DFT results

Calculations on S in place of Si at the Σ = 5 (310) symmetric tilt grain boundary (tilt axis [001]) in fluorite CoSi$_2$ (one solute per 0.89 nm² of GB, occupying the Si site that is most compressed) with DFT-r2SCAN (remark: not checked against measurements) yield a segregation energy from a substitutional site in bulk CoSi2 (negative if bound) of -0.09 eV.
With DFT-r2SCAN, we obtain for substitutional Sb on the Si site at the Si-terminated CoSi$_2$(111)/β-Si$_3$N$_4$(0001) coincidence interface (most open Si site substituted (one solute per 0.49 nm²), 4:1 commensurate cells, misorientation 0°, Si$_3$N$_4$ strains -1.2% and -1.2%) (remark: not checked against measurements; an idealized interface, with no sites tried inside the Si3N4) a segregation energy from a substitutional site in bulk CoSi2 (negative if bound) of -0.22 eV.
Calculations on Al substituting for Co at the coincidence interface of Si-terminated CoSi2(111) with N-terminated WC-type TaN(0001) (Γ = 1/0.86 atoms/nm², 7:12 interface supercell, twisted by 10.9°, TaN lattice strained -2.2% and -2.2%) with DFT-r2SCAN (remark: not checked against measurements; an idealized interface, with no sites tried inside the TaN; a lower structure may exist; the clean interface may be only metastable) yield a segregation energy from a substitutional site in bulk CoSi2 (negative if bound) (most stable site) of -2.28 eV.